Computed values

formula	symmetry	case	method	remark	isotropic ²⁷Al hyperfine coupling a [MHz]	axial ²⁷Al hyperfine coupling b (A∥ = a + 2b) [MHz]
α-Al$_{2}$O$_{3}$	No. 167	C$_{Al}$, charge +2, spin 1/2, about C1 symmetry, nucleus: Al with 6 O at 1.85 to 1.97 Å, 3.36 Å from the atom with the most spin	DD-PBE0 on HSE06 geometries	the isotropic part lacks core polarization	-4.85	0.46
wurtzite AlN	No. 186	N$_{Al}$, charge -1, spin 1/2, about Cs symmetry, nucleus: Al with 4 N at 1.87 to 2.06 Å, 3.12 Å from the atom with the most spin, mean of 2 alike	HSE06	the isotropic part lacks core polarization	27.2	2.57